- TiCo2Ni (space group Cmmm, orthorhombic): PBEsol+DMFT largest long-lived d-shell local moment in the paramagnetic state 0.441 Bohr magnetons, highest instantaneous on-site magnetic moment of the d electrons 1.615 Bohr magnetons, quasiparticle mass renormalisation 1.744